compound & space group & method & result & experiment \\
\hline
Sc₆IrO₁₂ & R3̄ & r2SCAN meta-GGA & density 5.06 g/cm³; energy above competing phases 3 meV/atom; cohesive energy 6.62 eV/atom & - \\
HfTa₂O₇ & Ima2 & r2SCAN meta-GGA & density 8.85 g/cm³; energy above competing phases 36 meV/atom; cohesive energy 7.48 eV/atom & - \\
Ta₃SiC₂ & P6₃/mmc & r2SCAN meta-GGA & density 12.87 g/cm³; energy above competing phases 77 meV/atom; cohesive energy 7.87 eV/atom; states at Fermi level 0.47 per eV per atom & - \\
Th₂CSb & R3̄m & r²SCAN+rVV10 & density 9.95 g/cm³; cohesive energy 6.52 eV/atom; states at Fermi level 0.603 per eV per atom & - \\
Si₃₁P₂Se₃₁S₃₂ & P1 & vdW-DF3-opt2 & density 3.13 g/cm³; energy above competing phases 30 meV/atom & - \\
NiGe₂ (nickel digermanide) & Pnnm & r2SCAN meta-GGA & density 7.37 g/cm³; energy above competing phases 107 meV/atom; cohesive energy 4.19 eV/atom; states at Fermi level 0.35 per eV per atom & - \\
Ca₃C₃Se & P6̄m2 & r2SCAN meta-GGA & density 2.94 g/cm³; energy above competing phases 95 meV/atom; cohesive energy 5.29 eV/atom & - \\
Lu₂Sc₂Si₂C & I4/mmm & r2SCAN meta-GGA & density 6.11 g/cm³; cohesive energy 5.63 eV/atom; states at Fermi level 0.062 per eV per atom & - \\
CsSc₁₃In₁₂Hf₅Se₃₆ & P2/m & r²SCAN+rVV10 & density 5.23 g/cm³; energy above competing phases 44 meV/atom; cohesive energy 4.68 eV/atom & - \\
Zr₂Co₃Si & R3̄m & r2SCAN meta-GGA & density 7.87 g/cm³; energy above competing phases 63 meV/atom; cohesive energy 5.51 eV/atom; states at Fermi level 0.62 per eV per atom & - \\
Mn₁₁AuSe₁₂ & C2/m & r²SCANh & density 5.99 g/cm³; energy above competing phases 63 meV/atom & - \\
LiB₄N₄ & C2/m & r²SCAN+rVV10 & density 2.15 g/cm³; energy above competing phases 46 meV/atom; cohesive energy 6.34 eV/atom & - \\
Ca₃BiI₃ & P2₁/m & r²SCAN+rVV10 & density 4.48 g/cm³; energy above competing phases 13 meV/atom; cohesive energy 3.52 eV/atom & - \\
In3TaTe4 & Pnma & r²SCAN+rVV10 & density 6.01 g/cm³; energy above competing phases 228 meV/atom; cohesive energy 3.48 eV/atom & - \\
Pd₅B₂ & P3̄m1 & r2SCAN meta-GGA & density 10.26 g/cm³; energy above competing phases 154 meV/atom; cohesive energy 4.80 eV/atom; states at Fermi level 0.63 per eV per atom & Pd5B2 (C2/c): density = 10.684 g/cm³ (X-ray) \\
Pd₃PtAs₈ & P2₁ & r²SCAN+rVV10 & density 8.42 g/cm³; energy above competing phases 16 meV/atom; cohesive energy 4.07 eV/atom; states at Fermi level 0.05 per eV per atom & - \\
YB₃O₆ (yttrium metaborate) & C2/c & r²SCAN+rVV10 & density 3.81 g/cm³; energy above competing phases 6 meV/atom; cohesive energy 7.05 eV/atom & - \\
Ni₃Au₆In₁₇Ga & P31m & r2SCAN meta-GGA & density 9.48 g/cm³; energy above competing phases 18 meV/atom; cohesive energy 3.15 eV/atom; states at Fermi level 0.34 per eV per atom & - \\
Ga2TeSe & R3m & r²SCAN+rVV10 & density 5.23 g/cm³; energy above competing phases 33 meV/atom; cohesive energy 3.33 eV/atom & - \\
BaCu₂GeS₄ & P3₁21 & r2SCAN meta-GGA & density 4.47 g/cm³; energy above competing phases -3 meV/atom; cohesive energy 4.16 eV/atom & BaCu2GeS4 (trigonal): density = 4.473 g/cm³ (calculated from X-ray cell) \\
Ir₂Ga₂Al & I4/mmm & r2SCAN meta-GGA & density 13.00 g/cm³; energy above competing phases 170 meV/atom; cohesive energy 5.25 eV/atom; states at Fermi level 0.42 per eV per atom & - \\
Li6Hf2TiN6 & P31m & r2SCAN meta-GGA & density 6.13 g/cm³; cohesive energy 5.01 eV/atom & - \\
NaZrTi4NbSi10As2 & Amm2 & DFT (PBEsol) & density 4.58 g/cm³; energy above competing phases 37 meV/atom; states at Fermi level 0.28 per eV per atom & - \\
Fe₄Pt₃Ga & I4/mmm & r2SCAN meta-GGA & density 13.29 g/cm³; energy above competing phases 39 meV/atom; cohesive energy 5.14 eV/atom; states at Fermi level 0.47 per eV per atom & - \\